At the LDA level, InB5N6 in R32 (remark: doubtful: it includes the strain energy of another functional's geometry) shows a ΔH_f of -1.15 eV/atom.
At the LDA level, orthorhombic As1 Br2 Cr2 I1 in Pmm2 shows a ΔH_f of -0.45 eV/atom.